| Crystal | Method | Result |
|---|---|---|
| insertion channel of the AlBr + H3Si-Cl reaction | CCSD(T) at the basis limit | binding energy of the complex 12.23 kJ/mol; insertion barrier 71.35 kJ/mol; reaction energy -136.78 kJ/mol |
| SiHCl insertion into Cl2HSi-NH2 | ωB97M-V (Psi4, def2-TZVPD) | binding energy of the complex 74.30 kJ/mol; insertion barrier -17.57 kJ/mol; reaction energy -166.86 kJ/mol |
| insertion channel of the SiH(OH) + H3Si-F reaction | r²SCAN (PySCF, basis: jul-cc-pV(Q+d)Z) | binding energy of the complex 12.54 kJ/mol; insertion barrier 4.82 kJ/mol; reaction energy -212.54 kJ/mol |
| SiF(NH2) insertion into H3Ge-NH2 | OrbMol (a learned potential, on PBE0 structures) | binding energy of the complex 39.00 kJ/mol; insertion barrier 15.90 kJ/mol; reaction energy -194.36 kJ/mol |
| AlH insertion into ClH2Si-PH2 | r²SCAN (PySCF) | binding energy of the complex 62.28 kJ/mol; insertion barrier 25.62 kJ/mol; reaction energy -158.36 kJ/mol |
| CCl(OCH3) insertion into H3Ge-PH2 | OrbMol (a learned potential, on PBE0 structures) | binding energy of the complex 9.50 kJ/mol; insertion barrier 77.68 kJ/mol; reaction energy -158.86 kJ/mol |
| Ge(OH)2 insertion into H3Si-OH | OrbMol (a learned potential, on PBE0 structures) | binding energy of the complex 32.10 kJ/mol; insertion barrier 109.21 kJ/mol; reaction energy -2.89 kJ/mol |
| the insertion of Al(OH) into H3Si-F | MP2 (Psi4) | binding energy of the complex 8.72 kJ/mol; insertion barrier 67.20 kJ/mol; reaction energy -129.97 kJ/mol |
| the insertion of Al(OH) into HOH2Si-SH | CCSD(T) at the basis limit | binding energy of the complex 28.49 kJ/mol; insertion barrier 77.67 kJ/mol; reaction energy -102.89 kJ/mol |
| insertion channel of the SiHI + H3Si-Cl reaction | OrbMol (a learned potential, on PBE0 structures) | binding energy of the complex 27.26 kJ/mol; insertion barrier 11.34 kJ/mol |
| AlH insertion into H3Si-PH2 | CCSD(T) at the basis limit | binding energy of the complex 27.24 kJ/mol; insertion barrier 41.86 kJ/mol; reaction energy -144.78 kJ/mol |
| the insertion of Si(NH2)(CH3) into H3Si-SH | OrbMol (a learned potential, on PBE0 structures) | binding energy of the complex 11.44 kJ/mol; insertion barrier 22.66 kJ/mol; reaction energy -159.68 kJ/mol |
| insertion channel of the SiF(OH) + H3Sn-Cl reaction | OrbMol (a learned potential, on PBE0 structures) | binding energy of the complex 14.47 kJ/mol; insertion barrier 17.28 kJ/mol; reaction energy -138.10 kJ/mol |
| insertion channel of the SiHCl + Cl2HSi-Cl reaction | CCSD(T) at the basis limit | binding energy of the complex 16.44 kJ/mol; insertion barrier 13.31 kJ/mol; reaction energy -179.72 kJ/mol |
| the insertion of SnHCl into H3Si-I | OrbMol (a learned potential, on PBE0 structures) | binding energy of the complex 38.79 kJ/mol; reaction energy -77.80 kJ/mol |
| insertion channel of the SiHF + H3Si-Cl reaction | CCSD(T) at the basis limit | binding energy of the complex 18.20 kJ/mol; insertion barrier 14.71 kJ/mol; reaction energy -197.72 kJ/mol |
| the insertion of AlH into H3Ge-OH | ωB97M-V (Psi4) | binding energy of the complex 57.22 kJ/mol; insertion barrier -26.56 kJ/mol; reaction energy -250.83 kJ/mol |
| GeHF insertion into H3Si-NH2 | HSE06 (PySCF) | binding energy of the complex 68.12 kJ/mol; insertion barrier 34.46 kJ/mol; reaction energy -83.18 kJ/mol |
| insertion channel of the Al(CH3) + ClH2Si-Cl reaction | MP2 (PySCF) | binding energy of the complex 8.65 kJ/mol; insertion barrier 23.07 kJ/mol; reaction energy -184.07 kJ/mol |
| insertion channel of the AlCl + H3Si-Cl reaction | ωB97M-V (PySCF, def2-TZVPD) | binding energy of the complex 13.42 kJ/mol; reaction energy -119.28 kJ/mol |
| insertion channel of the SiF2 + Cl3Si-Cl reaction | OrbMol (a learned potential, on PBE0 structures) | binding energy of the complex 8.45 kJ/mol; insertion barrier 73.75 kJ/mol; reaction energy -116.37 kJ/mol |
| insertion channel of the SnHF + H3Si-F reaction | CCSD(T) (PySCF, jul-cc-pV(D+d)Z) | binding energy of the complex 39.68 kJ/mol; insertion barrier 95.81 kJ/mol; reaction energy 6.12 kJ/mol |
| Al(CH3) insertion into H3Si-OH | OrbMol (a learned potential, on PBE0 structures) | binding energy of the complex 28.61 kJ/mol; insertion barrier 25.27 kJ/mol; reaction energy -160.50 kJ/mol |
| the insertion of GaCl into H3Si-SH | OrbMol (a learned potential, on PBE0 structures) | binding energy of the complex 19.82 kJ/mol; insertion barrier 121.29 kJ/mol; reaction energy -46.94 kJ/mol |
| CF2 insertion into H3Si-NH2 | CCSD(T) at the basis limit | binding energy of the complex -21.84 kJ/mol; insertion barrier 16.05 kJ/mol; reaction energy -159.84 kJ/mol |
| insertion channel of the SiF2 + H3Si-F reaction | r²SCAN (Psi4) | binding energy of the complex 14.32 kJ/mol; insertion barrier 34.20 kJ/mol; reaction energy -176.47 kJ/mol |
| Al(SH) insertion into H3Si-OSiH3 | OrbMol (a learned potential, on PBE0 structures) | binding energy of the complex 21.11 kJ/mol; insertion barrier 48.42 kJ/mol; reaction energy -137.74 kJ/mol |
| SiH(NH2) insertion into H3Si-NHSiH3 | OrbMol (a learned potential, on PBE0 structures) | binding energy of the complex 26.04 kJ/mol; insertion barrier 21.65 kJ/mol; reaction energy -153.97 kJ/mol |
| the insertion of AlF into H3Ge-F | OrbMol (a learned potential, on PBE0 structures) | binding energy of the complex 28.31 kJ/mol; insertion barrier 19.73 kJ/mol; reaction energy -189.84 kJ/mol |
| SiFCl insertion into H3Ge-OSiH3 | CCSD(T) at the basis limit | binding energy of the complex 52.96 kJ/mol; insertion barrier -20.95 kJ/mol; reaction energy -254.58 kJ/mol |
| SiHF insertion into H3Si-PH2 | OrbMol (a learned potential, on PBE0 structures) | binding energy of the complex 43.21 kJ/mol; insertion barrier 37.27 kJ/mol; reaction energy -177.97 kJ/mol |
| Ge(OH)2 insertion into H3Sn-NH2 | CCSD(T) (PySCF, jul-cc-pV(D+d)Z) | binding energy of the complex 72.19 kJ/mol; insertion barrier 29.86 kJ/mol; reaction energy -73.61 kJ/mol |